{"compound": "the gas-phase ion-pair formation e⁻ + Co(CO)2(NO)(OH2) → Co(CO)2(NO)⁻ + H2O⁺ + e⁻", "method": "B2GP-PLYP-D3(BJ)//ωB97X-D3(BJ)", "remark": "not checked against measurements", "0 K thermochemical threshold energy [eV]": 11.37}
{"compound": "reaction AsClBr(g) + e⁻ → AsCl(g) + Br⁻(g)", "method": "PBE0-D3(BJ)//ωB97X-D3(BJ)", "remark": "not checked against measurements", "0 K thermochemical threshold energy [eV]": -0.57}
{"compound": "Hf0.5Zr0.5O2:(Gd,F) in the polar Pca2₁ phase, 3.12% cation-site Gd and 1.56% anion-site F", "system": "unstressed, one Zr16Hf15GdO63F SQS, +P to −P along the lowest unconstrained path located, 32 f.u. switched", "method": "r2SCAN+rVV10", "remark": "4f levels left out", "volume per cation at the transition state [Å³]": 33.50, "theoretical Eg (at the transition state) [eV]": 4.63}
{"compound": "amino-functionalized (001) facet of monoclinic-phase HfO2, carrying 3.8 NH2 bridges and 3.8 OH bridges per nm²", "system": "N atom (in C6H18HfN3; bonded to 2 C and Hf; one of 2 alike) of the adsorbed product of the step N-H* + Hf(NMe2)4 → N-Hf(NMe2)3* + HNMe2, adsorption density 0.95 nm⁻²", "method": "r2SCAN ΔSCF on r2SCAN+rVV10 geometries", "remark": "not checked against measurements; the surface is metastable, as it has a lower form; the product may have lower forms", "N 1s binding energy shift relative to N bonded to 2 C and one Hf in gas-phase TDMAH [eV]": -1.13, "initial-state component of the N 1s XPS chemical shift with respect to N bonded to 2 C and Hf in gaseous tetrakis(dimethylamido)hafnium [eV]": -0.20, "N 1s binding-energy shift due to final-state effects, relative to nitrogen bonded to 2 C and Hf in gaseous tetrakis(dimethylamido)hafnium [eV]": -0.93}
{"compound": "bare Mo(110)", "system": "C atom (bonded to 2 H and 2 C; C-C 1.51 to 1.52 Å) of intact adsorbed BuNH2, coverage 0.89 per nm²", "method": "r2SCAN+rVV10", "minimum C–H bond length [Å]": 1.10, "longest C–H bond length [Å]": 1.11, "height h above the top non-H atom of the adsorbate-free slab [Å]": 3.3}
{"compound": "model native oxide of Mo: a-MoO3, 4.1 OH nm⁻²", "system": "reaction AcOH → OAc* + H* (by O-H scission; AcOH = acetic acid), surface cell area 1.46 nm², p = 10 Pa", "method": "transition-state theory on r2SCAN+rVV10", "remark": "this method missed its lab check on sticking probabilities; a lower path may exist; one patch of a glass that a learned potential made; the product can fall back, so it assumes a further step that takes 1 s; with estimated vibrations", "log10 of the net turnover frequency in s⁻¹ at 150 °C, neglecting competing reactions": -7.6, "log10 of the net turnover frequency in s⁻¹ at 250 °C, neglecting competing reactions": -8.7, "log10 of the net turnover frequency in s⁻¹ at 350 °C, neglecting competing reactions": -9.6, "log10 of the net turnover frequency in s⁻¹ at 450 °C, neglecting competing reactions": -10.2}
{"compound": "amorphous phase of In-Ga-Zn-O with 3:1:1 cation stoichiometry", "system": "In atom (bonded to 5 O; 3.97 Å from the defect) at an O vacancy holding one H (charge -1; as H on metal; the missing O was bonded to 3 In and 1 Ga; nearest metals Ga at 1.4 Å, In at 2.0 Å, In at 2.5 Å, In at 3.6 Å and Ga at 3.9 Å)", "method": "DFT (r2SCAN)", "remark": "such values missed their lab check, which had only other elements; a learned potential made the glass; metals trap two of the electrons, and in HSE06 such forms are almost never as stable as charge +1", "quadrupole coupling constant C_Q of ¹¹⁵In [MHz]": 153, "EFG tensor asymmetry": 0.08}
{"compound": "gas-phase dissociative ionization e⁻ + SbCl2(OEt) → SbCl(OEt)⁺ + Cl + 2 e⁻", "method": "CCSD(T)//ωB97X-D3(BJ)", "remark": "not checked against measurements", "0 K thermochemical threshold energy [eV]": 11.03}
{"compound": "N2* on Rh(211)", "method": "optB88-vdW//rev-vdW-DF2", "remark": "the same calculation in rev-vdW-DF2 missed its lab check", "chemisorption or physisorption energy (negative if bound) [eV]": -0.82, "formation energy referenced to gas-phase NH3 and H2 [eV]": 0.73}
{"compound": "the reaction NH* + O* → OH* + N* on Co/Si-terminated CoSi(100)", "method": "rev-vdW-DF2", "remark": "this method missed its lab check", "activation barrier from reactants adsorbed at infinite separation [eV]": 1.01}
{"compound": "Ru(0001), with a quarter layer of O in hcp hollows (2×2)", "system": "Cl atom (bonded to 3 Ru of the surface) of reacted BCl3 (split into BCl2 (on O and Ru) and Cl (on Ru)), coverage 0.99 per nm²", "method": "PBEsol ΔSCF on r2SCAN+rVV10 geometries", "remark": "not checked against measurements; other products may be lower", "Cl 2p3/2 core-level shift (CLS) from Cl bound to B in gas-phase BCl3 after conversion to the vacuum scale by adding the adsorbate-free surface's work function [eV]": -2.66}
{"compound": "gaseous Ti(SiH3)(OMe)3⁺", "system": "doublet, rearranged, cation of: trimethoxo(silyl)titanium", "method": "ωB97X-D3(BJ)", "q_Hirshfeld(Ti) [e]": 0.70, "net Hirshfeld spin population at the Ti site": 0.99}
{"compound": "B-Nb2O5", "space_group": "C2/c", "system": "W on Nb's site", "method": "DD-RSH-CAM", "remark": "a lower state may be missing", "photoluminescence linewidth at 300 K for recombination of a valence-band hole with the defect in charge state 0 [eV]": 0.73}
{"compound": "the gas-phase dissociative electron attachment e⁻ + Rh(EtCp)2 → Rh(EtCp) + EtCp⁻", "method": "ωB97M-V//ωB97X-D3(BJ)", "remark": "not checked against measurements", "0 K thermochemical threshold energy [eV]": 2.11}
{"compound": "CHCHCHCHCCH adsorbed on Si-terminated PtSi(011) (axes b < a < c)", "method": "rev-vdW-DF2", "adsorbate net charge from Bader charge analysis [e]": -1.87, "ΔΦ upon adsorption (1 adsorbate per 1.58 nm²) [eV]": -0.44, "largest harmonic frequency of the adsorbed species [cm-1]": 3052}
{"compound": "the gas-phase dissociative ionization e⁻ + Ru(allyl)Br → RuBr⁺ + allyl + 2 e⁻", "method": "ωB97M-V//ωB97X-D3(BJ)", "remark": "not checked against measurements", "0 K thermochemical threshold energy [eV]": 11.11}
{"compound": "amorphous phase of In-Ga-Zn-O with 1:1:4 cation stoichiometry", "system": "In atom (with a share of the trapped electrons; neighbours O at 2.13, 2.13 and 2.14 Å; nearest metal In at 2.76 Å; 3.46 Å from the defect) at interstitial H (charge -1; as a hydroxyl; nearest metals Zn at 2.4 Å, Zn at 2.4 Å, Ga at 3.1 Å, In at 3.4 Å and Ga at 3.4 Å)", "method": "DFT (r2SCAN)", "remark": "such values missed their lab check, which had only other elements; a learned potential made the glass; metals trap two of the electrons, and in HSE06 such forms are almost never as stable as charge +1", "quadrupole coupling constant C_Q of ¹¹⁵In [MHz]": -360, "EFG tensor asymmetry": 0.38}
{"compound": "aqueous-phase conversion of [SeO3(OH)]⁻ to [SeO4]²⁻ with release of H⁺", "method": "ωB97M-V/C-PCM//B3LYP-D4 with no outer waters and a literature proton hydration energy", "remark": "the same calculation in ωB97M-V/SMD missed its lab check", "acidity constant pK_a at 25 °C": 7.7}
{"compound": "AlOs", "space_group": "Pm-3m, #221", "system": "F bound to the Al vacancy, F coordinated by 2 Al, one Os displaced from its lattice site onto the Al sublattice, vacancy formation energy included, referenced to F2 gas and elemental Al", "method": "DFT (r2SCAN)", "remark": "not checked against measurements", "solution energy without ZPE correction [eV]": 1.07, "E_sol (with ZPE) [eV]": 1.07}
{"compound": "first intermediate in the aqueous cleavage of the Si-N bond of Si(NH2)2F-N(SiH3)2 (a cluster model of silicon nitride) by acid hydrolysis with H3O⁺", "system": "3 further explicit waters, etchant at 1 mol/L, associative path; at this point: adduct", "method": "ωB97M-V/SMD//B3LYP-D4", "WBI(Si–N_leaving)": 0.72, "central Si atomic charge (IAO) [e]": 1.82, "charge of the departing N atom in the intrinsic atomic orbital basis [e]": -1.34, "WBI(Si–O, new bond)": 0.44}
{"compound": "WF6 on fluorinated alpha-Al2O3(0001) with 15.3 bridge-bonded F per nm²", "system": "not dissociated, surface concentration 0.73E14 cm-2", "method": "RPBE-D3//r2SCAN+rVV10", "remark": "not checked against measurements", "E_slab+ads − E_slab − E_ads,free [eV]": -0.26}
{"compound": "gas-phase dissociative ionization e⁻ + Co(MeCp)2 → Co(MeCp) + MeCp⁺ + 2 e⁻", "method": "B2GP-PLYP-D3(BJ)//ωB97X-D3(BJ)", "remark": "not checked against measurements; a ground state's spin is unsure", "0 K thermochemical threshold energy [eV]": 11.69}
{"compound": "amorphous SiO2 with 4.1 OH per nm²", "system": "reaction [C4H6O2]H* + RuO4 → [C4H6O2]ORuO2(OH)* at a full inhibitor layer of butanoic acid (bound by nPrCOOH + OH* → C4H7O2* + H2O; 3.4 per nm²), 1.45 nm² cell", "method": "rev-vdW-DF2//r2SCAN+rVV10", "remark": "not checked against measurements; one patch of a glass that a learned potential made; the slab has a lower form", "ETS relative to the separated reactants [eV]": 0.62, "activation barrier from the adsorbed state [eV]": 1.03, "reaction energy from the separated reactants to the adsorbed products [eV]": -1.10}
{"compound": "neutral loss of OH on electron ionization of gaseous ZrF2(OH)2 (products: ZrF2(OH)⁺ + OH + 2 e⁻)", "method": "ωB97M-V//ωB97X-D3(BJ)", "remark": "not checked against measurements", "0 K thermochemical threshold energy [eV]": 12.79}
{"compound": "4H-SiC", "space_group": "P63mc", "system": "B on C's site next to interstitial O, in its lowest form at each charge", "method": "DFT (r2SCAN)", "remark": "not checked against measurements", "lowest principal value of the elastic dipole tensor for q = -1, EF = E_VBM (positive = expansive) [eV]": 12.6, "intermediate principal component of the defect elastic dipole in charge state -1, Fermi energy at the valence-band maximum, positive for a defect that expands the host [eV]": 13.2, "maximum principal elastic dipole, charge -1, EF − E_VBM = 0 (positive for expansion) [eV]": 36.0}
{"compound": "isolated neutral As–I atom pair", "system": "head-on impact, CM-frame energies, lowest electronic state obtained", "method": "scalar-relativistic ωB97M-V", "remark": "not checked against measurements", "distance of closest approach r0 at E = 1 eV [Å]": 1.976, "distance of closest approach r0 at E = 3 eV [Å]": 1.886, "distance of closest approach r0 at E = 10 eV [Å]": 1.705, "distance of closest approach r0 at E = 30 eV [Å]": 1.472, "distance of closest approach r0 at E = 100 eV [Å]": 1.173, "distance of closest approach r0 at E = 300 eV [Å]": 0.915}
{"compound": "ring fragment cyclo[CH2CH2CH2CHCHCH] adsorbed on the Al-terminated Al3Ti(110) facet", "method": "rev-vdW-DF2", "remark": "this method missed its lab check", "formation energy referenced to gas-phase CH4 and H2 [eV]": 4.95}
{"compound": "conversion of adsorbed NH3 and adsorbed oxygen into adsorbed NH2 and adsorbed OH on Al/Sc-terminated Al3Sc(111)", "method": "harmonic transition-state theory on RPBE//rev-vdW-DF2", "log10 of the forward rate constant in site⁻¹ s⁻¹ at 200 °C and unit coverages": -1.4, "log10 of the forward rate constant in site⁻¹ s⁻¹ at 300 °C and unit coverages": 0.9, "log10 of the forward rate constant in site⁻¹ s⁻¹ at 400 °C and unit coverages": 2.5, "common logarithm of the rate constant of the back reaction in s⁻¹ per site, at 300 °C and unit coverages": 8.5}
{"compound": "TiC", "space_group": "Fm-3m, #225", "system": "random substitution of carbon by oxygen, defect-to-lattice-site ratio 5.8:100, corresponding to 12% of the carbon positions", "method": "r2SCAN on PBEsol geometries", "rough proportion of the projected density of states (PDOS) at the Fermi energy due to titanium [%]": 81, "rough proportion of the projected density of states (PDOS) at the Fermi energy due to carbon [%]": 16, "rough proportion of the projected density of states (PDOS) at the Fermi energy due to oxygen [%]": 2}
{"compound": "rutile TiO2 with 2 La for Ti and 2 Cl for O in 8 formula units", "system": "lowest arrangement found, stress-free, space group P1, the ideal rutile cell's axes a ≤ b", "method": "DFT (LDA)", "remark": "the same calculation in PBEsol on the r2SCAN+rVV10 structure missed its lab check; the rutile cell is probably only metastable; the rutile cell is partly reconstructed", "aa component of the electronic dielectric tensor": 5.31, "ε∞ (E ∥ b)": 5.29, "ε^∞_cc": 5.76}
{"compound": "the gas-phase dissociative ionization e⁻ + SnH2Cl → SnH2⁺ (as loosely held pieces) + Cl + 2 e⁻", "method": "PBE0-D3(BJ)//ωB97X-D3(BJ)", "remark": "not checked against measurements", "0 K thermochemical threshold energy [eV]": 10.68}
{"compound": "wurtzite GaN with 25% Sc on the cation sublattice", "system": "Ga36Sc12N48 SQS (one configuration), (0001) film strained biaxially by 0%, homogeneous +P to -P or reverse switching through the layered hexagonal structure", "method": "r2SCAN+rVV10", "remark": "not checked against measurements", "ΔEsw (switching barrier) [meV per formula unit]": 385.1, "energy of the switched state relative to the initial state, with the dopant sites unchanged [meV per formula unit]": 2.2}